Computed values

Q: What does r²SCAN give for PdPt3 in I4/mmm?
A: The volume per atom is 15.3 Å³/atom.

Q: What does HSE06 give for PbW2O8 in P2/c?
A: The volume per atom is 13.0 Å³/atom.

Q: What does r2SCAN+U give for CsNiFeF6 in Imma?
A: The volume per atom is 15.5 Å³/atom.

Task: estimate the r²SCAN result for ZnAlSbTe in Pmn21.
Answer: volume per atom 29.0 Å³/atom

Q: What does r²SCAN give for Li3YN2 in Ia-3?
A: The volume per atom is 11.9 Å³/atom.

Task: estimate the r²SCAN result for Sc2Nb3Si3 in P63/mcm.
Answer: volume per atom 17.0 Å³/atom

Task: estimate the r²SCAN result for ErNi6Ge4 in P-6m2.
Answer: volume per atom 13.3 Å³/atom

Task: estimate the r²SCAN result for Mg2ZnTe3 in Cc.
Answer: volume per atom 32.0 Å³/atom